Calculated properties

According to LAK, TaSbS5 (space group I4mm) (remark: doubtful: it includes the strain energy of another functional's geometry) has an energy of formation of -0.26 eV per atom.
At the DFT (PBEsol) level, SrAu5 (space group P6/mmm) (remark: doubtful: it includes the strain energy of another functional's geometry) shows an energy of formation of -0.43 eV per atom.
At the DFT (PBEsol) level, trigonal NaLiCu<sub>2</sub>Te<sub>2</sub> (space group P-3m1) shows an energy of formation of -0.49 eV per atom.
At the r2SCAN meta-GGA level, hexagonal Ta<sub>3</sub>SnS<sub>6</sub> (space group P6<sub>3</sub>/mcm) (remark: doubtful: it includes the strain energy of another functional's geometry) shows an energy of formation of -1.13 eV per atom.
According to DFT (PBEsol), InAl3O6 (space group R3) has an energy of formation of -2.73 eV per atom.
According to DFT (PBE), tetragonal SmHfSi (space group I4/mmm) has an energy of formation of -0.49 eV per atom.
At the rev-vdW-DF2 level, monoclinic Li<sub>2</sub>P<sub>3</sub> (space group C2/m) (remark: doubtful: it includes the strain energy of another functional's geometry) shows an energy of formation of -0.34 eV per atom.
According to DFT-LDA, HfZr3O8 (space group Immm) (remark: doubtful: it includes the strain energy of another functional's geometry) has an energy of formation of -3.77 eV per atom.
According to PW91, orthorhombic ordered Sn<sub>0.5</sub>Ge<sub>0.25</sub>Si<sub>0.25</sub> (space group Pmm2) (remark: doubtful: it includes the strain energy of another functional's geometry) has an energy of formation of 0.12 eV per atom.
According to rev-vdW-DF2, rhombohedral GeIn<sub>2</sub>S<sub>2</sub>Te<sub>2</sub> (space group R3m) has an energy of formation of -0.16 eV per atom.
According to DFT-LDA, PbHfO3 (space group I4/mcm) (remark: doubtful: it includes the strain energy of another functional's geometry) has an energy of formation of -2.97 eV per atom.
According to DFT (PBEsol), tetragonal Zn<sub>6</sub>STe<sub>5</sub> (space group P-4m2) has an energy of formation of -0.43 eV per atom.
According to SevenNet-0 (machine-learned potential), Sn2MgO3 (space group Cmm2) has an energy of formation of -1.63 eV per atom.
According to DFT (PBEsol), monoclinic Y<sub>3</sub>Sc<sub>2</sub>Ga<sub>3</sub>N<sub>8</sub> (space group Cm) has an energy of formation of -1.25 eV per atom.
At the DFT-LDA level, orthorhombic RbLaZr<sub>2</sub>O<sub>6</sub> (space group Amm2) (remark: doubtful: it includes the strain energy of another functional's geometry) shows an energy of formation of -3.50 eV per atom.
According to r2SCAN meta-GGA, cubic GaTiO<sub>3</sub> (space group Pm-3m) has an energy of formation of -2.04 eV per atom.